DFT results

| Compound | Symmetry | System | Method | Ionization energy [eV] |
|---|---|---|---|---|
| Zn2SnRb2Te4 | C2/m | (010) face, slab thickness = 8.9 Å | r2SCAN meta-GGA | 4.18 |
| cesium fluoborate (CsBF4) | Pnma | (010) face, slab thickness = 8.7 Å | r2SCAN meta-GGA | 8.76 |
| strontium metatantalate (SrTa2O6) | C2/m | (010) face, slab thickness = 7.7 Å | HSEsol | 7.47 |
| NiY2F8 | C2/m | (110) face, slab thickness = 16.5 Å | SOGGA | 5.43 |